According to HSE06, NaWB₃O₈ (P1, No. 1) has a theoretical minimum direct band gap of 4.72 eV.